## dimerized Si(100) (2×1) with a monolayer of H, one on each dimer atom, N atom (in C6H18N3Ti; bonded to 2 C and Ti; one of 3 alike) of the adsorbed product of the step Si-H* + Ti(NMe2)4 → Si-Ti(NMe2)3* + HNMe2, surface concentration Γ = 0.85 nm⁻²
HSE06 ΔSCF on r2SCAN+rVV10 geometries results
remark: its lab check passed, but had no case like this; the product may have lower forms
N 1s BE (vs. E_vac of the adsorbate-free surface, one-point calibration to experiment): 402.97 eV

## Σ73 (830)[001] symmetric tilt grain boundary in fcc Al
PBEsol + Landauer transport results
remark: the same calculation in r2SCAN missed its lab check
RA product: 0.324 fΩ m²
mean electron reflection probability: 32.9 %
area-normalised Landauer conductance, G/A: 1.015 ×10¹⁵ S/m²

## SiO2 on relaxed Si0.25Ge0.75(001), model's 2 Si atoms bonded to two O, one Ge and one Si in the Si0.25Ge0.75 in a stack
PBEsol on HSE06 geometries results
remark: atoms' shifts narrowly missed their lab check; one small model of the interface; the alloy is an ordered stand-in; the frozen core made Si's shifts 12% too large in test molecules
mean Si 2p chemical shift (initial state) from the average binding energy in the bulk-like Si0.25Ge0.75 region: 0.77 eV
lowest value of the initial-state Si 2p core-level shift (CLS) with the mean line inside the Si0.25Ge0.75 set to zero: 0.49 eV
top of the range of initial-state Si 2p core-level shifts referenced to the average line inside the Si0.25Ge0.75: 1.04 eV

## ordered Ga0.125Al0.875N (Cm), N-site C (CN), chemically ordered alloy, host site 2a with 3 Al/1 Ga coordination, d_avg = 1.91 Å
r2SCAN with HSE06 band edges + a polaron self-interaction correction results
remark: may be too deep; the host's gap may be too narrow; this method missed its lab check
(0/−) acceptor level above the valence band: 1.79 eV
(0/−) acceptor level below the conduction band: 3.44 eV

## amorphous Si3N4 with 4.3 NH2 and 4.3 NH per nm², reaction N-H* + HfCl4 → N-HfCl3* + HCl at a full inhibitor layer of HCOOH (bound by HCOOH + NH2* → CHO2* + NH3; 4.3 per nm²), less one molecule per cell,, 1.16 nm² cell, gas at 10 Pa
transition-state theory on rev-vdW-DF2//r2SCAN+rVV10 results
remark: not checked against measurements; its edge-sharing tetrahedra may be unusually reactive; one patch of a glass that a learned potential made; the slab has a lower form; with estimated vibrations
log10 k_fwd (k_fwd in s⁻¹, adsorbed reactant) at 250 °C: -1.0

## tetragonal PdO (P42/mmc)
r2SCAN results
a: 3.053 Å
cell length c: 5.364 Å
lab value: a = 3.036, c = 5.327 Å (tetragonal)

## gas-phase dissociative ionization e⁻ + BMe2(StBu) → BMe2⁺ + StBu + 2 e⁻
PBE0-D3(BJ)//ωB97X-D3(BJ) results
remark: not checked against measurements
0 K thermochemical limit for the reaction: 10.48 eV

## amorphous HfO2 with 6.7 OH/nm², (tert-butyl)(dimethylamino)dimethylsilane adsorbed, cell footprint 1.19 nm²
rev-vdW-DF2//r2SCAN+rVV10 results
remark: not checked against measurements; one patch of a glass that a learned potential made
molecular ΔE_ads (negative for binding): -0.97 eV

## N(Si)2(Al) dangling-bond defect near the interfaces of Si3N4 with the polar faces of Al0.25Ga0.75N, 1.2 Å into the amorphous Si3N4 from interface 1, the metal face, (0001), of Al0.25Ga0.75N against Si3N4, total charge +1, reaction: N-H + H on an anion → bare N + H2
r2SCAN + transition-state theory with a kT/h prefactor results
remark: one path at one site in one model; an end point may not be fully relaxed; more than one step, with one saddle converged; a lower spin state wasn't relaxed; no saddle lies above both ends; not checked against measurements
log10 of the ZPE-corrected forward rate constant in s⁻¹ at 125 °C: -37.0
log10 of the ZPE-corrected forward rate constant in s⁻¹ at 400 °C: -16.4

## an α-In2Se3-type monolayer of In2Se3, at -1% biaxial strain, in a form with sixfold metals and the middle anion centred (AbCaB), on the polar form's lattice
r2SCAN results
remark: not checked against measurements
E − E_polar: 111.47 meV per 5-atom cell

## NH3* + Cl* → NH2* + HCl* on the Si-terminated TiSi(210) surface (b < c < a)
harmonic transition-state theory on RPBE//rev-vdW-DF2 results
log10 kb (s⁻¹ per site, unit coverages) at 300 °C: 12.2

## bare (100) face of TiN, tetrakis(dimethylamido)zirconium adsorbed on a full inhibitor layer of acetylacetone (enol) (bound by Hacac → C5H7O2* + ½ H2; 3.4 per nm²), less one molecule per cell,, 1.78 nm² slab cell, gas phase at 10 Pa
transition-state theory on optB88-vdW//r2SCAN+rVV10 results
remark: not checked against measurements; with estimated vibrations
log10 of the equilibrium fractional coverage by the intact molecule at 250 °C, ignoring reactions: -7.3

## Ca–Ir pair (neutral atoms, isolated), spin-polarized (unrestricted), lowest state found
scalar-relativistic r2SCAN results
excess of α over β electrons at an interatomic distance of 0.7 Å: 1
excess of α over β electrons at an interatomic distance of 0.8 Å: 1
excess of α over β electrons at an interatomic distance of 0.9 Å: 1
excess of α over β electrons at an interatomic distance of 1 Å: 1
excess of α over β electrons at an interatomic distance of 1.1 Å: 1
excess of α over β electrons at an interatomic distance of 1.2 Å: 1

## SiF4 adsorbed on 4H-SiC(0001), with one OH on each top Si atom, coverage 1.02 per nm², intact
r2SCAN+rVV10 results
remark: an idealized termination
shortest O-H···F hydrogen bond length, from surface H to acceptor F: 2.11 Å
largest change in Si–F bond distance upon adsorption: 0.004 Å

## anatase TiO2 with 1 Sn for Ti in 16 formula units, stress-free, space group P-4m2, the ideal anatase cell's axes a ≤ b
PBEsol on r2SCAN+rVV10 geometries results
remark: not checked against measurements
⟨Z*aa⟩ of Ti: 6.42 e
⟨Z*bb⟩ of Ti: 6.42 e
average Born effective charge of Ti along the c axis: 5.63 e
⟨Z*aa⟩ of Sn: 4.87 e
⟨Z*bb⟩ of Sn: 4.87 e
average Born effective charge of Sn along the c axis: 4.71 e

## zinc-blende BP (F-43m), P-site Ge (GeP), charge state -1
r2SCAN + T-matrix results
remark: not checked against measurements
resonant frequency of phonon–defect scattering: 5.6 THz